First-principles data

formula, symmetry, system, method, remark, ¹⁷O A-tensor eigenvalue of smallest magnitude [MHz], ¹⁷O HFC principal value A_ii (second largest in magnitude) [MHz], ¹⁷O principal hyperfine coupling constant (largest in magnitude) [MHz], core correction A_1c to the ¹⁷O Fermi-contact hyperfine coupling [MHz]
monoclinic HfO2, P21/c, "N on O's site next to Sc on Hf's site, charge +1, spin 1/2, on the O site with 3 Hf at a mean 2.08 Å, about C1 symmetry, nucleus: O with 1 N at 1.39 Å, 2 Hf at 2.25 to 2.26 Å and 1 Sc at 2.26 Å, 1.39 Å from the atom with the most spin", HSE, -, 7.02, 10.6, -53.8, 15.0
rutile GeO2, -, "Ru on the Ge site (Ru_Ge), charge 0, spin 1, about D2h symmetry, nucleus: O with 2 Ge at 1.88 Å and 1 Ru at 1.95 Å, 1.95 Å from the atom with the most spin, mean of 2 alike", HSE, -, 3.26, 6.88, -9.25, 4.46
alpha-quartz SiO2, P3221, "Hg on Si's site, charge -1, spin 1/2, about C2 symmetry, nucleus: O with 2 Si at 1.60 to 1.63 Å, 4.66 Å from the atom with the most spin, mean of 2 alike", HSE, -, -5.16, -5.25, -11.0, 1.39
HfZrO4, Pc, "La–C complex (La_Zr–C_O), polar orthorhombic phase, Hf and Zr in alternate (001) planes, charge 0, spin 1/2, on the O site with 1 Hf and 2 Zr at a mean 2.11 Å, about C1 symmetry, nucleus: O with 1 C at 1.44 Å, 2 Hf at 2.28 to 2.37 Å and 2 Zr at 2.37 to 2.38 Å, 1.44 Å from the atom with the most spin", HSE, -, 4.03, 5.90, -41.0, 11.8
wurtzite ZnO, -, "Mg–Ag complex (Mg_Zn–Ag_Zn), charge +1, spin 1, about C1 symmetry, nucleus: O with 3 Zn at 2.02 to 2.03 Å and 1 Ag at 2.13 Å, 2.13 Å from the atom with the most spin, mean of 2 alike", HSE, -, 4.38, 7.42, -90.3, 28.9
rock-salt MgO, -, "Hg on the Mg site (Hg_Mg), charge +2, spin 1, about Oh symmetry, nucleus: O with 5 Mg at 2.13 to 2.16 Å and 1 Hg at 2.15 Å, 2.15 Å from the atom with the most spin, mean of 6 alike", HSE, -, 2.36, 2.36, -60.8, 17.6
corundum (Al2O3), -, "Na on the Al site (Na_Al), charge -1, spin 1/2, about C1 symmetry, nucleus: O with 4 Al at 1.87 to 2.00 Å, 2.78 Å from the atom with the most spin", HSE, -, 0.58, 0.60, -9.59, 2.59
rutile TiO2, P42/mnm, "Al on Ti's site next to interstitial H, charge +1, spin 1/2, about C1 symmetry, nucleus: O with 2 Ti at 1.86 to 2.06 Å and 1 Al at 1.90 Å, 2.66 Å from the atom with the most spin", HSE, -, -1.31, -1.59, -17.0, 4.21
monoclinic Ga2O3, -, "Ti–Li complex (Ti_Ga–Li_Ga), charge +1, spin 1, on the Ga site with 4 O at a mean 1.84 Å and the Ga site with 6 O at a mean 2.00 Å, about C1 symmetry, nucleus: O with 3 Ga at 1.85 to 2.01 Å, 3.93 Å from the atom with the most spin", HSE, -, -6.65, -6.76, -49.7, 12.2
monoclinic ZrO2, P2_1/c, "Y–Nb complex (Y_Zr–Nb_Zr), charge +1, spin 1/2, about C1 symmetry, nucleus: O with 1 Nb at 1.89 Å, 1 Zr at 2.23 Å and 1 Y at 2.24 Å, 2.86 Å from the atom with the most spin", HSE, -, -0.42, -0.73, -13.2, 3.46
hexagonal La2O3, -, "Ge–Ge complex (Ge_La–Ge_La), charge -1, spin 1/2, about C1 symmetry, nucleus: O with 1 Ge at 1.82 Å and 3 La at 2.55 to 2.63 Å, 1.82 Å from the atom with the most spin", HSE, this charge is never the stable one, -29.8, -29.9, -75.9, 12.1
HfSiO4, I41/amd, "Si on Hf's site next to Si on Hf's site, charge -1, spin 1/2, about C1 symmetry, nucleus: O with 2 Si at 1.66 to 1.68 Å and 1 Hf at 2.51 Å, 2.9 Å from the atom with the most spin", HSE, this charge is never the stable one, -39.3, -39.6, -54.9, 3.23
sinoite (Si2N2O), -, "P–C complex (P_Si–C_N), charge -1, spin 1/2, about C1 symmetry, nucleus: O with 1 Si at 1.63 Å and 1 P at 1.74 Å, 1.74 Å from the atom with the most spin", HSE, this charge is never the stable one, -94.6, -96.5, -172, 19.4